Computed values

hexagonal TiSn2C3 in No. 186 | DFT-PBEsol | elastic stiffness c13 75.43 GPa | elastic stiffness c33 261.3 GPa | elastic stiffness c44 47.05 GPa | ν_VRH 0.300 | longitudinal wave velocity of the polycrystalline aggregate 6.265 km/s | transverse acoustic velocity vT in polycrystalline form 3.348 km/s
tetragonal IrPt in No. 129 | DFT-r2SCAN | elastic stiffness c13 234.0 GPa | elastic stiffness c33 444.3 GPa | elastic stiffness c44 127.0 GPa | ν_VRH 0.317 | longitudinal wave velocity of the polycrystalline aggregate 4.749 km/s | transverse acoustic velocity vT in polycrystalline form 2.457 km/s